Calculated properties

| crystal | symmetry | functional | mean distance from the Li site to its 12 nearest neighbours [Å] |
|---|---|---|---|
| Ni7Li3 | No. 12 | PBEsol | 2.468 |